First-principles data

Q: What does DFT (r2SCAN) give for CdPd8Te6 (Pm) (middle pair)?
A: The minimum distance between the two cadmium atoms is 3.901 Å.

Task: estimate the DFT (r2SCAN) result for CoPt3Ni2Al5Cd (C2/m) (close pair) (remark: not the ground state).
Answer: minimum distance between the two cadmium atoms 2.796 Å

Task: estimate the DFT (r2SCAN) result for Cd2Zn25 (Cm) (large pair separation).
Answer: minimum distance between the two cadmium atoms 4.517 Å

Task: estimate the DFT (r2SCAN) result for CdMo11Ir4 (I41/amd) (far pair).
Answer: minimum distance between the two cadmium atoms 5.571 Å